Crystal & Symmetry & Functional & Result & observed \\
\hline
Ag1 F4 & No. 109 & DFT (PBE) & density 4.05 g cm⁻³; energy relative to competing phases 55 meV per atom; cohesive energy E$_c$ 2.20 eV/atom; DOS(E$_F$) 0.27 per eV per atom & - \\
Ba4 Fe3 Hf1 O12 & No. 160 & r2SCAN meta-GGA & density 6.74 g cm⁻³; energy relative to competing phases 20 meV per atom; cohesive energy E$_c$ 5.72 eV/atom & - \\
La5As3Te & P63/mcm & r2SCAN meta-GGA & density 6.69 g cm⁻³; energy relative to competing phases 271 meV per atom; cohesive energy E$_c$ 4.80 eV/atom; DOS(E$_F$) 0.81 per eV per atom & - \\
H3 O5 V2 & No. 12 & r2SCAN meta-GGA & density 3.64 g cm⁻³; energy relative to competing phases 30 meV per atom; cohesive energy E$_c$ 4.97 eV/atom; DOS(E$_F$) 0.28 per eV per atom & density = 3.53 g/cm³ (häggite, from X-ray cell) \\
O6 Pb2 W1 Zn1 & No. 146 & r2SCAN+rVV10 & density 9.87 g cm⁻³; cohesive energy E$_c$ 5.18 eV/atom & - \\
Al1 Ga1 Pt1 & No. 216 & r2SCAN meta-GGA & density 9.37 g cm⁻³; energy relative to competing phases 7 meV per atom; cohesive energy E$_c$ 4.84 eV/atom; DOS(E$_F$) 0.36 per eV per atom & - \\
CsMn2Be2As3 & P4mm & r2SCAN meta-GGA & density 4.76 g cm⁻³; energy relative to competing phases 40 meV per atom; cohesive energy E$_c$ 3.35 eV/atom & - \\
O2 Si1 & No. 115 & r2SCAN meta-GGA & density 1.63 g cm⁻³; energy relative to competing phases 36 meV per atom; cohesive energy E$_c$ 6.43 eV/atom & O2 Si1 (amorphous, fused quartz glass): density = 2.2 g/cm³ (293 K); O2 Si1 (phase not stated): cohesive energy = 6.43 eV per atom (heats of formation) \\